Computed values

Crystal  Space group  Method  Ti magnetic moment [μB]
Mn₂Pt₃Ti  Cmmm, No. 65  r2SCAN meta-GGA  0.75